{"compound": "Cu2GeS2Te", "space_group": "Imm2", "system": "(100) surface, 7.8 Å film", "method": "r2SCAN+rVV10", "ionization energy [eV]": 5.1}
{"compound": "monoclinic AlBN2(010) surface", "space_group": "Pc", "system": "11.3 Å slab", "method": "r2SCAN", "ionization energy [eV]": 5.1}
{"compound": "trigonal Zn2BaSb2(10-11) surface", "space_group": "P-3m1", "system": "10.5 Å slab", "method": "HSE12s", "remark": "doubtful: this k-mesh is coarse for a metal", "ionization energy [eV]": 3.9}
{"compound": "Cs2AgCuO4", "space_group": "Amm2", "system": "(010) surface, 13.0 Å film", "method": "r2SCAN+rVV10", "ionization energy [eV]": 3.8}
{"compound": "monoclinic OsCs2O2F4(010) surface", "space_group": "C2/m", "system": "9.5 Å slab", "method": "PBEsol", "ionization energy [eV]": 4.8}
{"compound": "Ga2Si2O7", "space_group": "P21/c", "system": "(010) surface, 9.4 Å film", "method": "HSEsol", "ionization energy [eV]": 8.9}
{"compound": "monoclinic TiHf3S3Se5", "space_group": "Pm", "system": "nanosheet, 1L", "method": "rVV10", "ionization energy [eV]": 5.7}
{"compound": "monoclinic Hf4S7Se", "space_group": "Cm", "system": "nanosheet, 1L", "method": "rVV10", "ionization energy [eV]": 6.3}
{"compound": "monoclinic TaVO4(010) surface", "space_group": "P21/c", "system": "9.4 Å slab", "method": "r2SCAN", "ionization energy [eV]": 5.7}
{"compound": "Cu2HgGeS3Te", "space_group": "Cm", "system": "(010) surface, 11.9 Å film", "method": "PBEsol", "ionization energy [eV]": 5.4}
{"compound": "triclinic trizinc diantimonide (Zn3Sb2)", "space_group": "P-1", "system": "(100) surface plane, 16.9 Å slab", "method": "PBEsol", "ionization energy [eV]": 4.4}
{"compound": "LiCaBi", "space_group": "Pnma", "system": "(010) surface, 11.7 Å film", "method": "mBEEF", "ionization energy [eV]": 3.5}